{"formula": "ordered Sr₃BiAs₀.₅P₀.₅", "sg": "P2₁/c", "case": "(10-1) slab, terminated by 2 Sr over Sr", "xc": "r2SCAN+rVV10", "surface energy [J/m²]": 0.68}
{"formula": "Sc₃Te", "sg": "Cmcm", "case": "(021) slab, terminated by Sc over ScTe", "xc": "r2SCAN", "surface energy [J/m²]": 1.05}
{"formula": "CrN", "sg": "P6₃/mmc", "case": "(10-10) slab, terminated by N over 2 Cr", "xc": "r2SCAN", "surface energy [J/m²]": 2.11}
{"formula": "Rb₂SbBr₆", "sg": "Fm-3m", "case": "(110) slab, terminated by half a layer of Br over Rb₂SbBr₂", "xc": "r2SCAN+rVV10", "surface energy [J/m²]": 0.18}
{"formula": "Mo₂WO₈", "sg": "P-3m1", "case": "(0001) slab, terminated by O over Mo", "xc": "r2SCAN+rVV10", "surface energy [J/m²]": 0.30}
{"formula": "Al₂YbGe₂", "sg": "P-3m1", "case": "(10-12) slab, terminated by Ge over Al", "xc": "r2SCAN", "surface energy [J/m²]": 0.98}
{"formula": "C₂H₈Br₃CuNO", "sg": "P-1", "case": "(001) slab, terminated by Br over H and Cu", "xc": "r2SCAN+rVV10", "surface energy [J/m²]": 0.27}
{"formula": "CrVNb", "sg": "Imma", "case": "(110) slab, terminated by half a layer of VCr over Nb", "xc": "r2SCAN", "surface energy [J/m²]": 3.05}
{"formula": "PdBaS₂", "sg": "Cmcm", "case": "(010) slab, terminated by Ba over 2 S", "xc": "r2SCAN+rVV10", "surface energy [J/m²]": 0.59}
{"formula": "FeSc₃Si₃", "sg": "C2/m", "case": "(100) slab, terminated by half a layer of Sc over half a layer of Si, half a layer of Si, half a layer of ScFe, half a layer of ScFe, half a layer of Si, Si, Sc, half a layer of Si, half a layer of Sc and Sc", "xc": "r2SCAN", "surface energy [J/m²]": 1.69}
{"formula": "rock salt GaTe", "sg": "Fm-3m", "case": "(110) slab, terminated by GaTe over GaTe", "xc": "r2SCAN", "surface energy [J/m²]": 0.28}
{"formula": "α-BaZr(PO4)2", "sg": "C2/m", "case": "(001) surface, ending in half a plane of Ba over O", "xc": "r2SCAN", "surface energy [J/m²]": 0.70}
{"formula": "LaP₅", "sg": "P2₁/m", "case": "(001) slab, terminated by La over 2 P", "xc": "r2SCAN", "surface energy [J/m²]": 0.58}
{"formula": "ScSr₃Sb₃", "sg": "P2₁/c", "case": "(010) slab, terminated by Sb over Sr, half a layer of Sr, half a layer of Sr and ScSb₂", "xc": "r2SCAN+rVV10", "surface energy [J/m²]": 0.86}
{"formula": "Cu₂SrS₂", "sg": "Pnma", "case": "(210) slab, terminated by Cu over Cu and Sr", "xc": "r2SCAN", "surface energy [J/m²]": 0.62}
{"formula": "Zn₃Rb₂S₄", "sg": "Ibam", "case": "(001) slab, terminated by half a layer of Rb over 2 S", "xc": "r2SCAN", "surface energy [J/m²]": 0.31}
{"formula": "AlCoPu", "sg": "Amm2", "case": "(010) slab, terminated by Pu over Co", "xc": "r2SCAN", "surface energy [J/m²]": 1.41}
{"formula": "MgCu₂SiS₄", "sg": "Pmn2₁", "case": "(010) slab, terminated by 2 S over 2 Cu", "xc": "r2SCAN", "surface energy [J/m²]": 0.27}
{"formula": "C14 Laves phase Fe₂Nb", "case": "(10-10) slab, terminated by Nb₂Fe over 2 Fe", "xc": "r2SCAN", "surface energy [J/m²]": 2.64}
{"formula": "LaBO3", "sg": "Pnma", "case": "(100) surface, ending in BO3 over 2 La", "xc": "r2SCAN", "surface energy [J/m²]": 0.99}
{"formula": "alpha-AlCaF₅", "case": "(10-2) slab, terminated by F over CaAlF₃", "xc": "r2SCAN", "surface energy [J/m²]": 0.58}
{"formula": "CuRh₂La₂Ge₃", "sg": "Amm2", "case": "(010) slab, terminated by CuRh2La2Ge3 over CuRh2La2Ge3", "xc": "r2SCAN", "surface energy [J/m²]": 1.34}
{"formula": "CrCuAgF₆", "sg": "C2/c", "case": "(11-1) slab, terminated by half a layer of Ag over F and Cu", "xc": "r2SCAN+U", "surface energy [J/m²]": 0.55}
{"formula": "Cd₄KAs₃", "sg": "R-3m", "case": "(0001) slab, terminated by half a layer of K over As", "xc": "r2SCAN+rVV10", "surface energy [J/m²]": 0.51}
{"formula": "Nb₂LaN₃", "sg": "Immm", "case": "(011) slab, terminated by half a layer of La over N", "xc": "r2SCAN", "surface energy [J/m²]": 1.61}
{"formula": "Au₄Sc", "sg": "I4/m", "case": "(110) slab, terminated by Au over Au and Sc", "xc": "r2SCAN", "surface energy [J/m²]": 1.30}
{"formula": "TaSe₃", "sg": "P2₁/m", "case": "(10-1) slab, terminated by Se over Se and Se", "xc": "r2SCAN+rVV10", "surface energy [J/m²]": 0.20}
{"formula": "Sb₃AsS₆", "sg": "Pmc2₁", "case": "(010) slab, terminated by S over Sb, S, S and Sb", "xc": "r2SCAN+rVV10", "surface energy [J/m²]": 0.36}
{"formula": "Zr₈ON₂", "sg": "C2/m", "case": "(100) slab, terminated by Zr over Zr₃N", "xc": "r2SCAN", "surface energy [J/m²]": 1.88}
{"formula": "Pd₄S", "sg": "P-42₁c", "case": "(101) slab, terminated by half a layer of Pd over Pd", "xc": "r2SCAN", "surface energy [J/m²]": 1.34}
{"formula": "U₃Si₂C₂", "sg": "I4/mmm", "case": "(110) slab, terminated by U₃Si₂C₂ over U₃Si₂C₂", "xc": "r2SCAN", "surface energy [J/m²]": 1.35}
{"formula": "NiSrGe₂", "sg": "Cmcm", "case": "(110) slab, terminated by Sr over Ge", "xc": "r2SCAN", "surface energy [J/m²]": 0.87}